First-principles data

Compound  Case  Theory  ⟨d(B–Cu)⟩ for bonds to the surface [Å]  ⟨d(O–Cu)⟩ for bonds to the surface [Å]  Mean Bader charge of the largest adsorbed fragment of a molecule [e]  Change in cell dipole moment relative to the uninhibited surface, positive with the positive end outward [e Å]
pristine Cu(111)  inhibitor layer of pinacolborane (bound by HBpin → BC6H12O2* + ½ H2), surface cell area 1.48 nm², 0.7 molecules nm⁻²  r2SCAN+rVV10  2.15  2.21  -0.11  0.71